Computed values

W2Mo (10-10) surface in P-3m1, #164, 3.9 Å film | PET-OMAD-S (machine-learned potential) | surface formation energy: 3.60 J/m^2
Hf3TiCN3 (110) surface in P4mm, #99, 6.8 Å film | PET-OMAD-S (machine-learned potential) | surface formation energy: 1.53 J/m^2
B2 HfRu in Pm-3m, (110) surface, 6.8 Å film | LDA (remark: doubtful: it includes the strain energy of another functional's geometry) | surface formation energy: 2.69 J/m^2
Sc5InN6 (100) surface in C2/m, #12, 14.3 Å film | GGA-PBE (remark: doubtful: it includes the strain energy of another functional's geometry) | surface formation energy: 2.78 J/m^2
Nb2VSn (010) surface in Ama2, #40, 7.3 Å film | r²SCAN | surface formation energy: 2.15 J/m^2
LaYO3 (lanthanum yttrium oxide) in C2/m, #12, (010) slab, 5.7 Å film | SevenNet-0 (machine-learned potential) | surface formation energy: 1.14 J/m^2
tellurium-I (0001) surface, 6.0 Å film | LDA | surface formation energy: 0.29 J/m^2
CsCNS (100) surface in Pnma, #62, 8.2 Å film | r²SCAN | surface formation energy: 0.13 J/m^2
φ-AgIn2 (101) surface in I4/mcm, #140, 4.4 Å film | r²SCAN (remark: doubtful: it includes the strain energy of another functional's geometry) | surface formation energy: 0.61 J/m^2
C54 TiGe2 in Fddd, (001) surface, 6.6 Å film | GGA-PBE | surface formation energy: 1.54 J/m^2
B2 AuMg (110) surface, 4.6 Å film | PET-OMat-S (machine-learned potential) | surface formation energy: 0.78 J/m^2
ordered W0.5Mo0.5Si2 (010) surface in Cmmm, #65, 11.7 Å film | GGA-PBEsol (remark: doubtful: it includes the strain energy of another functional's geometry) | surface formation energy: 2.79 J/m^2